Calculations on a surface Ir atom (bonded to 9 Ir, and to O of the adsorbate; 0.1 Å above the adsorbate-free surface's top heavy atom; one of 6 alike) beside reacted O3 (split into O2 (on Ir) and O (on Ir)) on bare Ir(111) (coverage 0.98 per nm²) with RPBE ΔSCF on r2SCAN+rVV10 geometries (remark: other products may be lower) yield a core-level Ir 4f7/2 binding energy (from the Fermi level, calibrated to one measured line) of 60.58 eV and a core-level Ir 4f7/2 binding-energy shift (relative to the substrate's own line) of -0.22 eV.